Calculated properties

Crystal	Space group	Theory	Result
Y6Ag5Ge	Cmmm	r2SCAN	4p-projected electron count per Ge site in the occupied bands 3.3; occupied Ge 4p band center relative to the Fermi level -2.34 eV
La4As2S9	Pbcn	r2SCAN+rVV10	5d-projected electron count per La site in the occupied bands 1.7; 4f-projected electron count per La site in the occupied bands 0.2; occupied La 4f band centre relative to the VBM -1.24 eV; 4s-projected electron count per As site in the occupied bands 1.7; occupied As 4s band centre relative to the VBM -10.37 eV; 4p-projected electron count per As site in the occupied bands 2.8
Nb2AuC	R3m	r2SCAN	4d-projected electron count per Nb site in the occupied bands 4.1; occupied Nb 4d band center relative to the Fermi level -3.18 eV; 5d-projected electron count per Au site in the occupied bands 9.6; occupied Au 5d band center relative to the Fermi level -4.75 eV; 2p-projected electron count per C site in the occupied bands 3.2; occupied C 2p band center relative to the Fermi level -4.67 eV
Cu2FeAsO6	P1	r2SCAN+U	3d-projected electron count per Cu site in the occupied bands 9.2; occupied Cu 3d band centre relative to the VBM -3.54 eV; 3d-projected electron count per Fe site in the occupied bands 5.7; occupied Fe 3d band centre relative to the VBM -6.27 eV; 4s-projected electron count per As site in the occupied bands 0.7; occupied As 4s band centre relative to the VBM -10.18 eV
C11H14N2O4	P-1	r2SCAN+rVV10	2p-projected electron count per N site in the occupied bands 2.5; occupied N 2p band centre relative to the VBM -6.09 eV
Hf3NiIr2Zn2Al	Amm2	r2SCAN	3d-projected electron count per Zn site in the occupied bands 9.9; occupied Zn 3d band center relative to the Fermi level -7.23 eV; 3p-projected electron count per Al site in the occupied bands 2.5; occupied Al 3p band center relative to the Fermi level -3.39 eV
ZrVW	Imma	r2SCAN	4d-projected electron count per Zr site in the occupied bands 3.0; occupied Zr 4d band center relative to the Fermi level -1.32 eV; 3d-projected electron count per V site in the occupied bands 3.9; occupied V 3d band center relative to the Fermi level -1.16 eV; 5d-projected electron count per W site in the occupied bands 5.1; occupied W 5d band center relative to the Fermi level -1.86 eV
CePdAs	P63/mmc	r2SCAN	4s-projected electron count per As site in the occupied bands 1.5; occupied As 4s band center relative to the Fermi level -11.63 eV; 4p-projected electron count per As site in the occupied bands 3.8; occupied As 4p band center relative to the Fermi level -3.49 eV
RbK2AgBr4	Cmcm	r2SCAN+rVV10	4p-projected electron count per Br site in the occupied bands 5.7; occupied Br 4p band centre relative to the VBM -1.28 eV
CoRh2Ir9	P4/mmm	r2SCAN	3d-projected electron count per Co site in the occupied bands 7.6; occupied Co 3d band center relative to the Fermi level -2.88 eV; 4d-projected electron count per Rh site in the occupied bands 8.1; occupied Rh 4d band center relative to the Fermi level -3.63 eV; 5d-projected electron count per Ir site in the occupied bands 7.8; occupied Ir 5d band center relative to the Fermi level -3.79 eV
M-gadolinium orthotantalate	-	r2SCAN	5d-projected electron count per Gd site in the occupied bands 1.1; occupied Gd 5d band centre relative to the VBM -2.83 eV; 4f-projected electron count per Gd site in the occupied bands 7.1; occupied Gd 4f band centre relative to the VBM -2.00 eV; 5d-projected electron count per Ta site in the occupied bands 2.4; occupied Ta 5d band centre relative to the VBM -3.41 eV
LaAu2GaGe	P4/nmm	r2SCAN	5d-projected electron count per La site in the occupied bands 2.1; occupied La 5d band center relative to the Fermi level -2.57 eV; 4f-projected electron count per La site in the occupied bands 0.2; occupied La 4f band center relative to the Fermi level -1.94 eV; 5d-projected electron count per Au site in the occupied bands 9.5; occupied Au 5d band center relative to the Fermi level -5.27 eV
FeGeAsO	Pmc21	r2SCAN	4s-projected electron count per As site in the occupied bands 1.7; occupied As 4s band center relative to the Fermi level -10.88 eV; 4p-projected electron count per As site in the occupied bands 3.7; occupied As 4p band center relative to the Fermi level -2.96 eV; 2p-projected electron count per O site in the occupied bands 5.0; occupied O 2p band center relative to the Fermi level -5.25 eV
Zr5ZnIn3	P63/mcm	r2SCAN	5p-projected electron count per In site in the occupied bands 2.5; occupied In 5p band center relative to the Fermi level -1.90 eV
β-HgS	F-43m	r2SCAN+rVV10	5d-projected electron count per Hg site in the occupied bands 10; occupied Hg 5d band center relative to the Fermi level -6.51 eV; 3p-projected electron count per S site in the occupied bands 5.0; occupied S 3p band center relative to the Fermi level -2.80 eV
Rh2SbTe2	P63/mmc	r2SCAN+rVV10	5s-projected electron count per Te site in the occupied bands 1.8; occupied Te 5s band center relative to the Fermi level -11.69 eV; 5p-projected electron count per Te site in the occupied bands 4.0; occupied Te 5p band center relative to the Fermi level -3.45 eV